DFT results

We ran DFT-PBEsol on UFe2P2 [P4/nmm, no. 129] and found that its magnetic moment per atom is 0.0 Bohr magnetons per atom.

We ran MN15-L on MnGaSn [I4/mmm] (antiferromagnetic order between adjacent (110) planes) and found that its magnetic moment per atom is 0.0 Bohr magnetons per atom.

When RuCo<sub>2</sub>AlC [P4/mmm] is calculated with DFT-PBEsol, the magnetic moment per atom is 0.2 Bohr magnetons per atom.

When Ru2Co2Ag [I4mm] is calculated with MGGAC (remark: doubtful), the magnetic moment per atom is 0.8 Bohr magnetons per atom.

We ran DFT-HSE06 on Mn2SeTe [Pmmn] (remark: not the ground state) and found that its magnetic moment per atom is 2.5 Bohr magnetons per atom.

When manganese disulphide [P4<sub>2</sub>/mnm] is calculated with DFT-HSE06, the magnetic moment per atom is 0.0 Bohr magnetons per atom.

We ran MS-B86bl on ordered Mg<sub>2</sub>Hf<sub>0.5</sub>Zr<sub>0.5</sub>FeRh<sub>4</sub> [I4/mmm] and found that its magnetic moment per atom is 0.5 Bohr magnetons per atom.

We ran DFT-PBEsol on Rb<sub>2</sub>MgMnF<sub>6</sub> [P4/mmm] (+1% isotropic strain within the (001) plane) (remark: not the ground state) and found that its magnetic moment per atom is 0.5 Bohr magnetons per atom.

We ran PBEsol+SOC on PuSe2 [P4/nmm] (+1% biaxial strain in the (001) plane) and found that its magnetic moment per atom is 1.5 Bohr magnetons per atom.

When Pd<sub>4</sub>Ni<sub>4</sub>Pt [I4/mmm] is calculated with DFT-r2SCAN, the magnetic moment per atom is 0.6 Bohr magnetons per atom.

We ran rVV10+SOC on C32H22CuN8O4S4 [P1] and found that its magnetic moment per atom is 0.0 Bohr magnetons per atom.

When RuAg3Co2 [P3m1] (on the lattice of RuNi3Co2) is calculated with DFT-PBEsol, the magnetic moment per atom is 0.4 Bohr magnetons per atom.

We ran DFT (LDA) on Nb<sub>3</sub>Co<sub>2</sub>Al<sub>3</sub> [P-62m] and found that its magnetic moment per atom is 0.0 Bohr magnetons per atom.

We ran DFT-HSE06 on TiNbCd8 [P4/m] and found that its magnetic moment per atom is 0.5 Bohr magnetons per atom.

We ran WC on RuCrSb<sub>2</sub> [Pmc2<sub>1</sub>] (collinear uudd ordering) and found that its magnetic moment per atom is 0.0 Bohr magnetons per atom.

When Ti<sub>2</sub>Si<sub>2</sub>O<sub>7</sub> [C2/m] is calculated with DFT-HSE06, the magnetic moment per atom is 0.2 Bohr magnetons per atom.